Relaxed structures from a DFT study of interstitial Pt at the 90° Shockley partial in Si (Fd-3m)

They can include metastable forms and reference structures, such as a clean host or a free molecule. Learned potentials proposed many of the starting structures, and made any amorphous part.

The defect in the dipole's cell (PtSi576, charge +2), relaxed in r2SCAN:
577
Lattice="18.8433 -18.9121 -0.0004 21.0148 18.9121 -0.0003 0 0 15.3992" pbc="T T T"
Si 16.443 -12.999 0.04
Si 23.082 -12.985 0.044
Si 18.661 -12.208 0.037
Si 25.257 -12.146 0.039
Si 11.927 -9.85 0.026
Si 7.476 -6.649 0.045
Si 9.707 -5.788 0.042
Si 31.877 -2.936 0.034
Si 30.661 3.477 0
Si 30.69 5.863 0.005
Si 32.939 6.663 0.032
Si 26.253 9.064 0
Si 28.49 9.868 0.027
Si 15.19 12.15 0.027
Si 21.767 12.204 0.027
Si 23.98 12.996 0.039
Si 21.004 -16.151 0.092
Si 16.54 -15.362 0.079
Si 9.699 -3.373 0.064
Si 5.08 -2.747 0.099
Si 38.033 -0.404 0.121
Si 35.803 0.386 0.109
Si 35.339 2.727 0.082
Si 8.642 2.897 0.128
Si 4.341 3.571 0.097
Si 23.885 15.357 0.077
Si 19.477 16.144 0.059
Si 2.491 0.403 0.174
Si 4.745 -0.393 0.25
Si 32.04 -0.641 0.399
Si 9.088 0.62 0.526
Si 11.356 0.627 1.422
Si 15.738 -0.399 1.691
Si 24.655 0.405 1.729
Si 13.148 -3.477 1.822
Si 19.893 -3.549 1.834
Si 26.475 -3.534 1.847
Si 15.445 -2.746 1.821
Si 22.128 -2.741 1.832
Si 22.397 -0.389 1.768
Si 28.856 -0.406 1.759
Si 17.997 0.388 1.759
Si 18.28 2.739 1.819
Si 24.954 2.752 1.84
Si 11.771 2.909 1.782
Si 20.514 3.541 1.835
Si 13.985 3.595 1.802
Si 14.05 5.935 1.845
Si 15.267 -9.873 1.922
Si 21.949 -9.837 1.92
Si 28.522 -9.79 1.871
Si 17.503 -9.079 1.915
Si 24.148 -9.022 1.914
Si 30.745 -6.768 1.87
Si 17.547 -6.707 1.876
Si 24.178 -6.673 1.881
Si 13.083 -5.858 1.876
Si 19.78 -5.912 1.872
Si 26.387 -5.884 1.866
Si 28.691 -2.773 1.857
Si 27.246 3.498 1.851
Si 20.631 5.901 1.87
Si 27.324 5.876 1.89
Si 16.259 6.694 1.867
Si 22.86 6.698 1.881
Si 9.684 6.805 1.862
Si 16.288 9.039 1.907
Si 22.902 9.062 1.916
Si 11.906 9.821 1.869
Si 18.489 9.833 1.912
Si 25.131 9.85 1.928
Si 18.461 12.186 1.949
Si 17.686 -16.152 2.006
Si 19.887 -15.353 2.008
Si 19.78 -12.994 1.965
Si 15.268 -12.261 1.954
Si 21.981 -12.195 1.962
Si 10.81 -9.027 1.951
Si 10.827 -6.623 1.955
Si 32.941 -6.005 1.965
Si 6.323 -5.883 1.976
Si 32.938 -3.657 2.005
Si 6.253 -3.512 2.012
Si 35.164 -2.921 1.955
Si 8.473 -2.649 2.024
Si 34.879 -0.609 1.991
Si 31.701 2.733 1.988
Si 5.436 2.769 2.032
Si 34.063 3.395 1.984
Si 7.566 3.664 2.04
Si 34.042 5.812 1.962
Si 7.505 5.996 1.969
Si 29.58 6.647 1.953
Si 29.601 9.046 1.953
Si 25.113 12.22 1.96
Si 20.657 12.989 1.958
Si 20.556 15.346 1.995
Si 22.751 16.147 2.01
Si 1.422 -0.405 2.094
Si 39.028 0.4 2.079
Si 5.81 0.422 2.199
Si 30.971 0.501 2.218
Si 8.088 -0.313 2.386
Pt 32.679 -1.114 2.64
Si 12.372 -0.308 3.415
Si 14.663 0.401 3.592
Si 12.026 -2.65 3.738
Si 19.072 -0.405 3.691
Si 25.562 -0.393 3.718
Si 21.324 0.403 3.704
Si 27.762 0.376 3.655
Si 14.992 2.746 3.72
Si 17.214 3.53 3.747
Si 10.769 3.759 3.732
Si 18.622 -9.855 3.843
Si 25.224 -9.819 3.842
Si 14.158 -9.059 3.842
Si 20.839 -9.06 3.838
Si 27.424 -9.04 3.797
Si 14.193 -6.676 3.804
Si 20.871 -6.7 3.802
Si 27.428 -6.718 3.788
Si 29.65 -6.033 3.785
Si 16.446 -5.91 3.795
Si 23.084 -5.897 3.799
Si 29.642 -3.719 3.773
Si 16.548 -3.545 3.752
Si 23.181 -3.542 3.765
Si 18.808 -2.759 3.756
Si 25.394 -2.748 3.761
Si 28.304 2.696 3.817
Si 21.598 2.754 3.759
Si 23.853 3.55 3.769
Si 17.324 5.888 3.788
Si 23.965 5.913 3.804
Si 10.775 6.065 3.776
Si 12.995 6.741 3.773
Si 19.54 6.685 3.798
Si 26.215 6.687 3.82
Si 19.58 9.044 3.835
Si 12.999 9.065 3.796
Si 15.203 9.822 3.837
Si 21.792 9.843 3.845
Si 21.002 -16.154 3.939
Si 16.514 -15.377 3.91
Si 16.428 -13.012 3.881
Si 23.078 -12.991 3.892
Si 18.648 -12.219 3.879
Si 25.253 -12.154 3.887
Si 11.921 -9.86 3.871
Si 7.478 -6.651 3.895
Si 9.709 -5.789 3.891
Si 9.701 -3.374 3.912
Si 5.079 -2.748 3.949
Si 35.303 2.718 3.91
Si 4.339 3.567 3.945
Si 30.674 5.84 3.916
Si 32.925 6.648 3.887
Si 26.253 9.065 3.851
Si 28.491 9.865 3.88
Si 15.18 12.158 3.891
Si 21.766 12.205 3.881
Si 17.369 12.951 3.895
Si 23.98 12.995 3.89
Si 17.292 15.291 3.949
Si 23.884 15.356 3.929
Si 19.449 16.147 3.93
Si 31.784 -2.914 4.018
Si 37.924 -0.413 3.992
Si 2.489 0.401 4.024
Si 35.632 0.361 4.001
Si 8.644 2.897 3.977
Si 30.634 3.445 3.957
Si 4.745 -0.394 4.099
Si 9.094 0.621 4.374
Si 31.118 -0.53 4.464
Si 11.36 0.627 5.27
Si 28.907 -0.659 5.385
Si 15.738 -0.4 5.543
Si 17.999 0.386 5.612
Si 11.771 2.91 5.631
Si 28.518 -9.792 5.721
Si 30.736 -6.777 5.721
Si 17.551 -6.697 5.726
Si 24.146 -6.71 5.728
Si 13.084 -5.86 5.724
Si 19.783 -5.909 5.724
Si 26.349 -5.948 5.711
Si 26.386 -3.62 5.69
Si 13.149 -3.478 5.671
Si 19.889 -3.548 5.689
Si 28.589 -2.941 5.683
Si 15.447 -2.747 5.671
Si 22.12 -2.743 5.69
Si 22.34 -0.388 5.66
Si 24.563 0.425 5.652
Si 18.28 2.736 5.67
Si 24.928 2.765 5.709
Si 20.514 3.54 5.687
Si 27.216 3.526 5.735
Si 13.985 3.595 5.652
Si 14.049 5.935 5.694
Si 20.631 5.9 5.721
Si 16.258 6.693 5.715
Si 22.86 6.697 5.733
Si 9.684 6.803 5.712
Si 11.903 9.816 5.72
Si 17.669 -16.155 5.844
Si 13.078 -13.022 5.813
Si 19.768 -13.002 5.811
Si 15.305 -12.218 5.803
Si 21.97 -12.209 5.809
Si 21.933 -9.854 5.768
Si 15.285 -9.845 5.771
Si 17.516 -9.063 5.764
Si 24.129 -9.05 5.763
Si 10.811 -9.03 5.801
Si 10.828 -6.625 5.803
Si 32.92 -5.985 5.815
Si 6.325 -5.884 5.825
Si 35.004 -2.768 5.848
Si 34.165 3.518 5.841
Si 27.312 5.895 5.757
Si 7.504 5.996 5.819
Si 29.569 6.661 5.829
Si 16.287 9.038 5.756
Si 22.903 9.06 5.766
Si 29.599 9.055 5.814
Si 18.49 9.826 5.768
Si 25.131 9.85 5.78
Si 18.462 12.176 5.812
Si 25.115 12.22 5.81
Si 20.653 12.994 5.809
Si 19.875 -15.36 5.85
Si 32.878 -3.648 5.912
Si 6.256 -3.513 5.859
Si 8.476 -2.649 5.872
Si 1.406 -0.405 5.931
Si 39.002 0.397 5.914
Si 31.929 2.692 5.873
Si 5.438 2.769 5.88
Si 7.567 3.664 5.888
Si 20.554 15.353 5.851
Si 22.75 16.149 5.859
Si 34.578 -0.426 5.974
Si 5.819 0.424 6.042
Si 8.094 -0.313 6.232
Si 32.296 0.359 6.236
Si 12.372 -0.308 7.265
Si 27.999 0.321 7.369
Si 14.663 0.401 7.444
Si 25.713 -0.397 7.501
Si 27.423 -6.728 7.639
Si 29.644 -6.049 7.64
Si 16.447 -5.908 7.647
Si 23.092 -5.892 7.65
Si 29.648 -3.744 7.617
Si 16.546 -3.544 7.605
Si 23.189 -3.534 7.619
Si 18.804 -2.759 7.612
Si 12.028 -2.65 7.587
Si 25.407 -2.744 7.607
Si 19.053 -0.405 7.559
Si 21.294 0.406 7.586
Si 14.99 2.747 7.571
Si 28.375 2.668 7.618
Si 21.589 2.755 7.618
Si 17.213 3.527 7.596
Si 23.843 3.558 7.635
Si 10.769 3.759 7.582
Si 17.324 5.884 7.635
Si 10.775 6.065 7.626
Si 12.995 6.741 7.624
Si 19.539 6.68 7.65
Si 13 9.063 7.646
Si 16.445 -12.992 7.734
Si 23.076 -12.992 7.74
Si 18.662 -12.207 7.732
Si 25.251 -12.158 7.737
Si 11.925 -9.852 7.724
Si 18.63 -9.844 7.695
Si 25.221 -9.824 7.693
Si 14.163 -9.053 7.693
Si 20.846 -9.054 7.689
Si 27.42 -9.048 7.65
Si 14.194 -6.672 7.655
Si 20.878 -6.693 7.654
Si 7.478 -6.646 7.748
Si 9.71 -5.789 7.74
Si 30.704 5.808 7.748
Si 23.96 5.919 7.662
Si 26.209 6.697 7.682
Si 32.94 6.662 7.738
Si 19.582 9.037 7.686
Si 26.252 9.072 7.707
Si 15.202 9.827 7.682
Si 21.792 9.843 7.693
Si 28.49 9.873 7.736
Si 15.176 12.164 7.729
Si 21.769 12.204 7.726
Si 17.353 12.99 7.725
Si 23.981 12.997 7.738
Si 21 -16.153 7.782
Si 16.547 -15.355 7.767
Si 9.703 -3.374 7.761
Si 31.775 -2.868 7.827
Si 5.083 -2.746 7.793
Si 37.94 -0.4 7.847
Si 35.346 2.754 7.775
Si 8.643 2.898 7.826
Si 30.709 3.393 7.774
Si 4.337 3.567 7.792
Si 17.258 15.348 7.766
Si 23.889 15.358 7.774
Si 19.435 16.155 7.776
Si 4.751 -0.391 7.936
Si 2.499 0.404 7.852
Si 35.67 0.394 7.87
Si 9.092 0.621 8.223
Si 31.327 -0.589 8.251
Si 11.358 0.627 9.12
Si 29.067 -0.605 9.196
Si 15.73 -0.4 9.399
Si 26.435 -3.582 9.533
Si 13.147 -3.477 9.523
Si 19.897 -3.543 9.541
Si 28.65 -2.89 9.52
Si 15.445 -2.747 9.524
Si 22.131 -2.738 9.542
Si 22.407 -0.388 9.488
Si 17.986 0.388 9.475
Si 24.669 0.405 9.454
Si 18.273 2.737 9.523
Si 24.964 2.753 9.543
Si 11.77 2.91 9.482
Si 20.507 3.539 9.542
Si 13.983 3.597 9.503
Si 14.048 5.938 9.547
Si 15.29 -9.839 9.623
Si 21.944 -9.842 9.62
Si 28.519 -9.795 9.573
Si 17.521 -9.057 9.616
Si 24.141 -9.036 9.614
Si 30.742 -6.784 9.573
Si 17.557 -6.692 9.578
Si 24.165 -6.691 9.579
Si 13.084 -5.858 9.576
Si 19.789 -5.904 9.575
Si 26.371 -5.92 9.561
Si 27.265 3.493 9.552
Si 20.629 5.896 9.572
Si 27.331 5.873 9.592
Si 16.258 6.689 9.561
Si 22.854 6.702 9.586
Si 9.682 6.801 9.563
Si 16.289 9.032 9.596
Si 22.902 9.064 9.616
Si 11.904 9.812 9.572
Si 18.486 9.837 9.606
Si 25.128 9.857 9.63
Si 18.459 12.193 9.637
Si 17.696 -16.141 9.696
Si 19.895 -15.348 9.702
Si 13.086 -13.015 9.666
Si 19.782 -12.991 9.662
Si 15.314 -12.211 9.655
Si 21.982 -12.198 9.66
Si 10.813 -9.025 9.651
Si 10.828 -6.621 9.655
Si 32.925 -5.983 9.657
Si 6.324 -5.875 9.673
Si 32.869 -3.648 9.721
Si 6.256 -3.506 9.707
Si 35.006 -2.768 9.699
Si 8.477 -2.648 9.721
Si 39.065 0.414 9.735
Si 31.957 2.66 9.726
Si 5.434 2.769 9.729
Si 34.179 3.526 9.693
Si 7.564 3.663 9.738
Si 7.502 5.994 9.67
Si 29.589 6.64 9.661
Si 29.607 9.044 9.657
Si 25.116 12.225 9.659
Si 20.656 12.992 9.652
Si 20.56 15.35 9.685
Si 22.755 16.15 9.701
Si 1.444 -0.4 9.766
Si 34.64 -0.417 9.836
Si 5.814 0.423 9.889
Si 8.091 -0.312 10.081
Si 32.36 0.324 10.106
Si 12.364 -0.308 11.117
Si 28.081 0.325 11.211
Si 25.777 -0.39 11.346
Si 14.653 0.402 11.296
Si 12.024 -2.65 11.439
Si 19.081 -0.403 11.401
Si 21.338 0.401 11.418
Si 14.987 2.746 11.421
Si 17.208 3.531 11.448
Si 10.767 3.759 11.432
Si 18.638 -9.836 11.546
Si 25.226 -9.818 11.544
Si 14.167 -9.049 11.544
Si 20.854 -9.046 11.54
Si 27.425 -9.04 11.5
Si 14.197 -6.668 11.506
Si 20.888 -6.685 11.504
Si 27.433 -6.718 11.49
Si 29.653 -6.036 11.488
Si 16.45 -5.905 11.498
Si 23.104 -5.882 11.5
Si 29.667 -3.729 11.466
Si 16.551 -3.54 11.455
Si 23.211 -3.524 11.467
Si 18.811 -2.755 11.462
Si 25.435 -2.732 11.453
Si 28.398 2.674 11.468
Si 21.601 2.754 11.46
Si 23.857 3.549 11.466
Si 17.321 5.888 11.486
Si 23.965 5.913 11.503
Si 10.774 6.065 11.478
Si 12.992 6.746 11.477
Si 19.538 6.681 11.494
Si 26.214 6.689 11.512
Si 19.583 9.036 11.521
Si 12.998 9.069 11.503
Si 26.253 9.068 11.547
Si 15.208 9.812 11.523
Si 21.792 9.844 11.542
Si 21.004 -16.15 11.638
Si 16.567 -15.342 11.619
Si 16.458 -12.982 11.585
Si 23.079 -12.988 11.593
Si 18.673 -12.198 11.582
Si 25.254 -12.153 11.589
Si 11.929 -9.846 11.575
Si 7.476 -6.642 11.591
Si 9.708 -5.787 11.591
Si 9.699 -3.373 11.613
Si 5.085 -2.745 11.644
Si 35.373 2.763 11.618
Si 30.734 3.393 11.616
Si 4.34 3.57 11.645
Si 30.716 5.811 11.594
Si 32.949 6.669 11.588
Si 28.488 9.878 11.571
Si 15.192 12.141 11.558
Si 21.771 12.205 11.573
Si 17.367 12.975 11.565
Si 23.983 12.998 11.586
Si 17.284 15.329 11.595
Si 23.892 15.358 11.62
Si 19.456 16.15 11.612
Si 31.807 -2.886 11.662
Si 38.036 -0.397 11.66
Si 2.505 0.407 11.705
Si 35.816 0.419 11.654
Si 8.64 2.899 11.677
Si 4.755 -0.39 11.79
Si 31.4 -0.61 12.131
Si 9.085 0.621 12.076
Si 11.351 0.626 12.972
Si 29.134 -0.587 13.071
Si 15.735 -0.399 13.242
Si 22.432 -0.386 13.335
Si 17.994 0.389 13.311
Si 24.705 0.406 13.299
Si 11.768 2.908 13.332
Si 28.521 -9.787 13.424
Si 30.74 -6.756 13.434
Si 17.561 -6.688 13.428
Si 24.174 -6.683 13.43
Si 13.084 -5.857 13.426
Si 19.794 -5.9 13.425
Si 26.383 -5.908 13.412
Si 26.454 -3.568 13.385
Si 13.147 -3.476 13.372
Si 19.907 -3.539 13.389
Si 28.671 -2.864 13.369
Si 15.444 -2.746 13.372
Si 22.146 -2.734 13.389
Si 18.279 2.739 13.369
Si 24.962 2.757 13.384
Si 20.514 3.543 13.385
Si 27.249 3.508 13.38
Si 13.981 3.594 13.353
Si 14.048 5.934 13.395
Si 20.63 5.902 13.419
Si 27.324 5.884 13.431
Si 16.256 6.692 13.415
Si 22.86 6.697 13.431
Si 9.684 6.807 13.414
Si 16.288 9.036 13.45
Si 11.901 9.832 13.428
Si 18.495 9.816 13.448
Si 13.101 -13.003 13.514
Si 19.781 -12.991 13.516
Si 15.324 -12.203 13.506
Si 21.981 -12.195 13.513
Si 15.295 -9.833 13.474
Si 21.947 -9.838 13.471
Si 17.526 -9.053 13.466
Si 10.812 -9.024 13.501
Si 24.145 -9.029 13.465
Si 10.828 -6.62 13.505
Si 32.95 -6.029 13.49
Si 6.323 -5.882 13.524
Si 32.925 -3.711 13.515
Si 35.047 -2.797 13.522
Si 34.203 3.541 13.54
Si 7.504 5.998 13.521
Si 29.573 6.673 13.482
Si 22.902 9.061 13.464
Si 29.6 9.063 13.492
Si 25.131 9.85 13.477
Si 18.475 12.16 13.469
Si 25.114 12.221 13.509
Si 20.662 12.989 13.5
Si 20.573 15.348 13.529
Si 22.765 16.149 13.549
Si 17.691 -16.145 13.555
Si 19.891 -15.349 13.558
Si 6.253 -3.511 13.56
Si 8.473 -2.649 13.573
Si 1.452 -0.4 13.624
Si 34.825 -0.428 13.572
Si 39.076 0.412 13.594
Si 31.986 2.698 13.572
Si 5.435 2.77 13.582
Si 7.565 3.665 13.59
Si 5.809 0.423 13.747
Si 32.636 0.398 13.813
Si 8.086 -0.313 13.936
Si 12.368 -0.308 14.965
Si 14.659 0.402 15.142
Si 28.123 0.352 15.079
Si 19.073 -0.404 15.24
Si 25.803 -0.388 15.204
Si 21.326 0.404 15.248
Si 27.446 -6.693 15.344
Si 16.447 -5.907 15.346
Si 23.105 -5.881 15.35
Si 29.68 -3.642 15.338
Si 16.549 -3.542 15.302
Si 23.218 -3.523 15.318
Si 18.808 -2.756 15.305
Si 25.448 -2.728 15.307
Si 12.024 -2.65 15.288
Si 14.991 2.747 15.27
Si 28.365 2.707 15.299
Si 21.601 2.756 15.307
Si 17.213 3.531 15.296
Si 23.859 3.548 15.314
Si 10.767 3.758 15.282
Si 17.323 5.889 15.336
Si 10.775 6.064 15.326
Si 12.994 6.741 15.324
Si 19.539 6.685 15.348
Si 13.001 9.064 15.346
Si 18.633 -9.844 15.396
Si 25.234 -9.807 15.394
Si 14.163 -9.053 15.394
Si 20.85 -9.049 15.391
Si 27.432 -9.021 15.351
Si 14.195 -6.671 15.356
Si 20.888 -6.687 15.354
Si 29.66 -5.972 15.353
Si 23.966 5.912 15.353
Si 26.216 6.685 15.365
Si 19.58 9.043 15.381
Si 15.207 9.817 15.382
Si 21.792 9.842 15.393
Si 17.387 12.926 15.394
Si 17.335 15.257 15.395
